DFT results

Compound & Space group & Theory & Remark & Mixing enthalpy with respect to Immm NbMo3 and Immm WMo3 [meV atom⁻¹] \\
\hline
ordered NbW0.5Mo4.5 & Immm, No. 71 & AM05 & doubtful: it includes the strain energy of another functional's geometry & -3.724 \\